compound; space group; system; functional; remark; result
ordered Zr₀.₇₅Ti₀.₂₅N; I4/mmm, tetragonal; neutral Zr-site vacancy (V_Zr) (site 1 of 2), 32-site supercell; DFT (PBEsol); -; average DOS within approximately ±0.4 eV of the Fermi level 0.332 states/eV per atom
AgPd₂Sn₄ (10-11); R-3m, rhombohedral; thickness t = 7.5 Å; HSE06 hybrid DFT; doubtful: it includes the strain energy of another functional's geometry; surface energy 0.65 J m⁻²
LiYBr4; P2/m; -; r2SCAN+D3(BJ); -; calculated energy band gap 3.42 eV
Ca₂P₃Pt₇Sc; I-4m2, tetragonal; neutral P-site vacancy (V_P) (4-fold site), 26 atoms per supercell, pure elements as reference; r2SCAN+SOC; doubtful: it includes the strain energy of another functional's geometry; defect formation energy 3.52 eV
Al₂NbO₉Sr₃; P-3m1, trigonal; -; MS-B86bl; doubtful: it includes the strain energy of another functional's geometry; E_form -2.77 eV/atom
CdB2GeO6; R-3; Si substituting for B, 1 in 8; revTPSS; doubtful: it includes the strain energy of another functional's geometry; ΔE_sub 1.63 eV
BaCoSi; P4/nmm, tetragonal; -; SOGGA; -; magnetic moment 0.04 μB per atom
Br₂H₂O₂PbSr (010); Cm, monoclinic; thickness t = 8.1 Å; r2SCAN meta-GGA; -; surface energy 0.43 J m⁻²
As₂CuNiSr₂; P-6m2, hexagonal; neutral antisite Cu on the As sublattice (Cu_As) (next to 3 Cu), 24 atoms per supercell, pure elements as reference; rev-vdW-DF2; doubtful: it includes the strain energy of another functional's geometry; defect formation energy 2.63 eV
AgAu₆In₂ (100); P4₂/mnm, tetragonal; thickness t = 13.3 Å; HSE06 hybrid DFT; -; average DOS within approximately ±0.2 eV of the Fermi level 0.295 states/eV per atom
fcc Co; -; Pb at a substitutional site (Pb_Co), 1 of 27 replaced; HSE06 hybrid DFT; -; "average DOS within approximately ±0.4 eV of the Fermi level 0.387 states/eV per atom; degree of spin polarisation around E_F -46.58 %; largest local spin magnetic moment μ_spin 1.978 μ_B"
FO₄PW; C2/c, monoclinic; neutral O-site vacancy (V_O) (site 1 of 2), 28-site supercell; r2SCAN meta-GGA; -; "mean outward relaxation of the nearest neighbours around the defect -0.622 Å; maximum host-atom displacement Δr_max 0.844 Å"
Cl₂Cs₂F₄Ti (010); C2/m, monoclinic; thickness t = 3.4 Å; HSE06 hybrid DFT; -; calculated energy band gap 4.95 eV
tetrataenite (FeNi); -; (110) surface plane, thickness t = 5.2 Å; DFT (PBEsol); -; surface energy 2.74 J m⁻²
CoIr (010); Pnma, orthorhombic; thickness t = 8.4 Å; r2SCAN meta-GGA; -; surface energy 2.21 J m⁻²
AgCu₂O₄; P-1, triclinic; Cd replacing Cu (Cd_Cu) (site 1 of 2), 25% Cd-doped; DFT (PBEsol); -; average DOS within approximately ±0.4 eV of the Fermi level 0.397 states/eV per atom